At the r2SCAN level, B2 nickel monosilicide shows a Ni-3d N(E$_{F}$) per eV per Ni atom of 0.14 and a Si-3p N(E$_{F}$) per eV per Si atom of 0.12.
According to r2SCAN+rVV10, Np2ZrS6 in C2/m has a conduction-band density-of-states effective mass of 12 m0, a CB effective density of states at 300 K of 1e+21 cm^-3, an energy difference from the first conduction band to the next with the same spin of 0.00 eV, a m$_{h}$* of 3.1 m0, a hole density-of-states effective mass of 4.1 m0 and an effective density of states for holes at T = 300 K of 2.1e+20 cm^-3.
According to r2SCAN+rVV10, AgHgGaBr$_{4}$ (silver mercury gallium bromide) in I$\bar{4}$ has a computed lowest direct bandgap including spin-orbit interaction of 2.34 eV.
According to r2SCAN, Cu2InTeS2 in Cc has a shear modulus of elasticity of 20.9 GPa, a Young's modulus (Y) of 56.9 GPa, a Poisson ratio (ν) of 0.36, a ρ of 5.36 g/cm3, a B of 68.0 GPa and a universal anisotropic index of 1.2.
At the r2SCAN+rVV10 level, Sr$_{6}$S$_{5}$ (strontium sulfide) in C2/m shows a volume per atom of 30 Å³/atom.
At the r2SCAN level, IrInSn$_{3}$ intermetallic in Pmma shows an EFG tensor eigenvalue V$_{zz}$ for In of 15.9 ×10²¹ V/m², a quadrupole asymmetry parameter for indium of 0.36, a magnitude of the In quadrupole coupling constant of 296 MHz and a maximum indium nuclear quadrupole resonance (NQR) frequency of 48.9 MHz.
According to r2SCAN, La$_{6}$NbO$_{12}$ (lanthanum niobium oxide) in R$\bar{3}$ has a Curie temperature T$_{C}$ of 80 K, a mean-field critical temperature of 116 K, a paramagnetic Curie temperature θ$_{p}$ of 116 K and a magnon band width of 726 meV.
According to r2SCAN, Sc$_{5}$CSe$_{2}$ in Pbam has a Sc-3d N(E$_{F}$) per eV per Sc atom of 0.76, a C-2p N(E$_{F}$) per eV per C atom of 0.097 and a Se-4p N(E$_{F}$) per eV per Se atom of 0.040.
At the r2SCAN level, CaZnGa$_{4}$ intermetallic in Cmcm shows an average Bader volume per Ca atom of 13.9 Å3, an average Bader volume per Zn atom of 16.7 Å3 and an average Bader volume per Ga atom of 20.6 Å3.
According to r2SCAN+rVV10, K$_{2}$Ce$_{2}$VS$_{6}$ (potassium cerium vanadium sulfide) in C2/m has a magnitude of the V quadrupole coupling constant of 2.47 MHz and a maximum vanadium nuclear quadrupole resonance (NQR) frequency of 0.522 MHz.
At the r2SCAN level, BaPdPtSn$_{2}$ intermetallic in P4/nmm shows a 5s orbital population per Sn atom (occupied states) of 1.5, a Sn 5s-band center vs. E$_{F}$ (occupied states) of -7.45 eV, a 5p orbital population per Sn atom (occupied states) of 2.9 and a Sn 5p-band center vs. E$_{F}$ (occupied states) of -2.84 eV.
According to r2SCAN+U, SrNiOsO$_{6}$ (strontium nickel osmium oxide) in P312 has a magnetic moment per atom of 0.2 μB per atom.
At the r2SCAN level, Y2CuZn2 in Immm shows an EFG tensor eigenvalue V$_{zz}$ for Y of 2.24 ×10²¹ V/m², a quadrupole asymmetry parameter for yttrium of 0.27, an EFG tensor eigenvalue V$_{zz}$ for Cu of -1.41 ×10²¹ V/m², a quadrupole asymmetry parameter for copper of 0.49, a magnitude of the Cu quadrupole coupling constant of 7.50 MHz and a maximum copper nuclear quadrupole resonance (NQR) frequency of 3.90 MHz.
At the r2SCAN+U level, Sr$_{4}$Fe$_{3}$WO$_{12}$ (strontium iron tungsten oxide) in P4/mmm shows a m$_{e}$* of 0.95 m0.
At the r2SCAN+rVV10 level, La3N2Cl3 in Cmcm shows an EFG tensor eigenvalue V$_{zz}$ for N of -0.71 ×10²¹ V/m², a quadrupole asymmetry parameter for nitrogen of 0.97, a magnitude of the N quadrupole coupling constant of 0.350 MHz and a maximum nitrogen nuclear quadrupole resonance (NQR) frequency of 0.347 MHz.
At the r2SCAN with spin–orbit coupling level, HgGeF$_{3}$ in P$\bar{1}$ shows an energy separation of the spin-split valence bands of 0.00 meV, a k-linear spin-splitting coefficient of the valence band of 0.00 eV Å, a conduction-band spin splitting of 0.00 meV and a conduction-band spin-splitting coefficient α of 0.00 eV Å.